clean C54-TiSi2(001) slab, Cl atom (bonded to Ti of the surface; one of 3 alike) of reacted PCl3 (split into P (on Si and Ti) and 3 × Cl (on Ti)), surface coverage 0.64 nm⁻² / r2SCAN+rVV10 (remark: the thin slab distorts; the surface is metastable, as it has a lower form; other products may be lower) / Cl–Ti bond length to the surface: 2.33 Å / height above the topmost non-hydrogen atom of the adsorbate-free surface: 2.2 Å